Simulation summary

According to r²SCAN, Ge_i at the 90° Shockley partial in Ge (germanium) (space group No. 227) (Burgers vector 1/6⟨112⟩, line along ⟨110⟩, glide plane (111), core structure: glide set, with the single-period reconstruction, one defect per 16.1 Å of line) has a distance from the dislocation core center to the most stable site, q = 0 of 3.5 angstrom and a ΔV/V (Voronoi) of its most favorable site in the clean core (q = 0) of 1.6 %.

At the GGA-PBEsol level, N_i at the 1/2⟨110⟩ 60° dislocation in Ir (iridium) (space group No. 225) (Burgers vector 1/2⟨110⟩, line along ⟨110⟩, glide plane (111), one defect per 8.1 Å of line) shows a distance r from the core center, most stable site of 4.7 angstrom.